Compound  System  Functional  Remark  Result
oxidation of the Si–C bond in low-k OSG (modeled as a Si(OSiH3)3-CH3 cluster) by H2O2 in water  reactants plus 3 explicit H2O, etchant conc. 1 M, multistep oxidative route  ωB97M-V/SMD//B3LYP-D4  this method missed its lab check; probably too high, as this functional overestimates saddles with a long O-O bond  Gibbs energy of the second transition state relative to the separated reactants (C-O forms, Si-C breaks and O-O breaks, 25 °C) 177.3 kJ/mol
Si-N bond breaking by H2O (HF-assisted, aqueous, Si3N4 cluster model Si(NH2)2(OH)-NHSiH3)  extra explicit waters: 3, etchant: 1 M, mechanism: associative  LC-ωPBE-D3(BJ)/SMD//B3LYP-D4  this method missed its lab check; in ωB97M-V/SMD it lies below a neighboring minimum, so is no barrier from that side  TS2 free energy referenced to the free reactants (H-transfer step, T = 25 °C) -7.4 kJ mol⁻¹
oxidation of the Ge–Si bond in the SiGe cluster model GeH(SiH3)F-SiH3 by H2O2 in aqueous solution  reactants plus 3 explicit H2O, etchant conc. 1 M, multistep oxidative route  ωB97M-V/C-PCM//B3LYP-D4  this method missed its lab check; no saddle was found, so a constrained structure stands in for it  Gibbs energy at 25 °C of the second transition state, where the germanium–silicon bond breaks, referenced to infinitely separated reactants 97.2 kJ mol⁻¹
the aqueous cleavage of the Si-O bond of Si(OSi(OH)3)(OH)2-OSi(OH)3 (a cluster model of SiO2) by HF with H3O⁺  3 further explicit waters, etchant at 1 mol/L, its parts already together, associative path  LC-ωPBE-D3(BJ)/SMD//B3LYP-D4  this method missed its lab check; in ωB97M-V/SMD it lies below a neighboring minimum, so is no barrier from that side  TS2 free energy referenced to the free reactants (H-transfer step, T = 25 °C) 41.4 kJ mol⁻¹; free energy of the third activated complex (H transfer) relative to the sum of the individual reactant free energies at 25 °C 39.3 kJ mol⁻¹
Si-N bond breaking by H2O (HF-assisted, aqueous, Si3N4 cluster model Si(OH)3-N(SiH3)2)  extra explicit waters: 3, etchant: 1 M, mechanism: associative  ωB97M-V/SMD//B3LYP-D4  this method missed its lab check; in ωB97M-V/SMD it lies below a neighboring minimum, so is no barrier from that side  G_rel of transition state 2 (H transfer and Si–N bond rupture, 25 °C, zero at the isolated reactants) 48.6 kJ mol⁻¹
B(OH)2-OSi(OH)3 + HF reaction in water (B–O cleavage, borosilicate glass cluster model)  extra explicit waters: 3, etchant: 1 M, mechanism: associative  LC-ωPBE-D3(BJ)/SMD//B3LYP-D4  this method missed its lab check; in ωB97M-V/SMD it lies below a neighboring minimum, so is no barrier from that side  TS2 free energy referenced to the free reactants (H-transfer step, T = 25 °C) 27.8 kJ mol⁻¹
aqueous cleavage of the Si-O bond of Si(OSi(OH)3)F2-OSi(OH)3 (a cluster model of SiO2) by HF  extra explicit waters: 3, etchant: 1 M, mechanism: associative  PBE0-D3(BJ)/SMD//B3LYP-D4  this method missed its lab check; in ωB97M-V/SMD it lies below a neighboring minimum, so is no barrier from that side  TS2 free energy referenced to the free reactants (H-transfer step, T = 25 °C) 22.5 kJ mol⁻¹
acid hydrolysis reaction [PH(O)2–F]⁻(aq) + H3O⁺(aq) (P–F cleavage)  extra explicit waters: 3, etchant: 1 M, mechanism: associative  ωB97M-V/C-PCM//B3LYP-D4  this method missed its lab check; in ωB97M-V/SMD it lies below a neighboring minimum, so is no barrier from that side; probably too high, as the hydronium must stay beside the bond  TS2 free energy referenced to the free reactants (H-transfer step, T = 25 °C) 55.8 kJ mol⁻¹
reaction of aqueous HF plus H3O⁺ that breaks the Hf–N bond in a Hf(OH)3-NHHf(OH)3 cluster representing the oxidized surface of hafnium nitride  pathway with the new ligand coordinating to the metal first, 3 additional explicit waters, preformed etchant complex at 1 mol/L  r2SCAN-D4/SMD//B3LYP-D4  this method missed its lab check; no saddle was found, so a constrained structure stands in for it; includes the metal's uptake of water; the metal may hold too few waters; forms with a further bridge, which can be much lower, were left out  Gibbs energy at 25 °C of the second transition state, where the hafnium–nitrogen bond breaks, referenced to infinitely separated reactants -170.5 kJ mol⁻¹
aqueous-phase Ge–O bond-breaking reaction between HCl and Ge(OH)3-OH  microsolvated by 3 additional H2O, c(preassociated etchant) = 1 mol/L, associative path  ωB97M-V/SMD//B3LYP-D4  this method missed its lab check; in ωB97M-V/SMD it lies below a neighboring minimum, so is no barrier from that side  TS2 free energy referenced to the free reactants (H-transfer step, T = 25 °C) 13.6 kJ mol⁻¹
oxidation of the In–As bond in the InAs cluster model InCl2(H2O)-AsH2 by H2O2 in aqueous solution  reactants plus 3 explicit H2O, etchant conc. 1 M, multistep oxidative route  ωB97M-V/SMD//B3LYP-D4  this method missed its lab check; no saddle was found, so a constrained structure stands in for it; includes the metal's uptake of water; the metal may hold too few waters  Gibbs energy at 25 °C of the second transition state, where the indium–arsenic bond breaks, referenced to infinitely separated reactants -243.7 kJ mol⁻¹
the aqueous cleavage of the Si-O bond of SiH2(OSiH3)-OSiH3 (a cluster model of hydrogen silsesquioxane) by HF with H3O⁺  3 further explicit waters, etchant at 1 mol/L, its parts already together, associative path  LC-ωPBE-D3(BJ)/SMD//B3LYP-D4  this method missed its lab check; in ωB97M-V/SMD it lies below a neighboring minimum, so is no barrier from that side  G_rel of the 2nd TS (2 H transfers, T = 25 °C, zero at isolated reactants) 58.6 kJ mol⁻¹
hydrolytic cleavage of the germanium–oxygen bond of the SiGe model compound GeH2(SiH3)-OH by H3O⁺ in aqueous acid  extra explicit waters: 3, etchant: 1 M, mechanism: associative  LC-ωPBE-D3(BJ)/SMD//B3LYP-D4  this method missed its lab check; no saddle was found, so a constrained structure stands in for it  Gibbs energy at 25 °C of the second transition state, where the germanium–oxygen bond breaks, referenced to infinitely separated reactants 32.3 kJ mol⁻¹
NH3-aided aqueous reaction of water with the GaAs model cluster Ga(OH)2(H2O)-AsH2 that breaks the Ga–As bond  extra explicit H2O: 3, etchant: 1 mol/L, reaction type: hydrolysis  PBE0-D3(BJ)/SMD//B3LYP-D4  this method missed its lab check; in ωB97M-V/SMD it lies below a neighboring minimum, so is no barrier from that side; includes the metal's uptake of water; the metal may hold too few waters  Gibbs energy at 25 °C of the second transition state, where the gallium–arsenic bond breaks, referenced to infinitely separated reactants 37.1 kJ mol⁻¹
aqueous cleavage of the Si-C bond of SiF-CH2 at a corner of the cage Si4(CH2)6, whose other corners bear H (a cluster model of SiC) by water  3 additional explicit water molecules, pure water, associative mechanism  LC-ωPBE-D3(BJ)/SMD//B3LYP-D4  this method missed its lab check; in ωB97M-V/SMD it lies below a neighboring minimum, so is no barrier from that side  G_rel of the 2nd TS (2 H transfers, T = 25 °C, zero at isolated reactants) 148.8 kJ mol⁻¹
Si-Sn bond breaking by HF(aq) in SiGeSn modeled as a SiH3-SnH3 cluster  extra explicit waters: 3, etchant: 1 M, mechanism: associative  r2SCAN-D4/SMD//B3LYP-D4  this method missed its lab check; no saddle was found, so a constrained structure stands in for it  Gibbs energy at 25 °C of the second transition state, where the silicon–tin bond breaks, referenced to infinitely separated reactants 76.3 kJ mol⁻¹